Simulation summary

We ran r²SCAN on the (100) surface of monoclinic Pt7Rh9Ta4 (space group Pm) and found that its γ_surf is 2.37 J m⁻².
When the (0001) surface of hexagonal AcCsO2 (space group P63/mmc) is calculated with r2SCAN+rVV10, the γ_surf is 0.49 J m⁻².
When the (31-1) surface of monoclinic AgLa3Sb2Te2 (space group Cc) is calculated with r2SCAN+rVV10, the γ_surf is 0.90 J m⁻².
When the (01-12) surface of rhombohedral Ge4N3Ti5 (space group R-3m) is calculated with r²SCAN, the γ_surf is 1.13 J m⁻².
When the (010) surface of orthorhombic Cu2GeTe3 (space group Imm2) is calculated with r²SCAN, the γ_surf is 0.33 J m⁻².
We ran r²SCAN on the (310) surface of monoclinic Al16LiS16Te8 (space group Cm) and found that its γ_surf is 0.49 J m⁻².
We ran r2SCAN+rVV10 on the (101) surface of monoclinic Cd12GeHg5S12Se6 (space group Cm) and found that its γ_surf is 0.43 J m⁻².
We ran r²SCAN on the (11-20) surface of hexagonal BN3Zn3 (space group P63/m) and found that its γ_surf is 0.98 J m⁻².
We ran PBEsol on the (010) surface of orthorhombic Ga3Ni2Pt (space group Cmmm) (spin polarisation off) and found that its γ_surf is 1.61 J m⁻².
We ran r2SCAN+rVV10 on the (0001) surface of Cs2C9 (space group P6/mmm) and found that its γ_surf is 0.23 J m⁻².
We ran r²SCAN on the (1-11) surface of triclinic Ge51Pb (space group P1) and found that its γ_surf is 1.01 J m⁻².
When the (401) surface of monoclinic B4LiN4 (space group C2/m) is calculated with r2SCAN+rVV10, the γ_surf is 0.37 J m⁻².
We ran r2SCAN+rVV10 on the (120) surface of monoclinic Ac2HfMgTe6 (space group P21/c) and found that its γ_surf is 0.60 J m⁻².
When the (213) surface of tetragonal CuInS16Zn14 (space group I-42m) is calculated with r²SCAN, the γ_surf is 0.76 J m⁻².
We ran r²SCAN on the (100) surface of Dy6Co2Ga (space group Immm) and found that its γ_surf is 1.11 J m⁻².
When the (010) surface of orthorhombic Cu2MnNSr2 (space group Cmmm) is calculated with r²SCAN, the γ_surf is 0.83 J m⁻².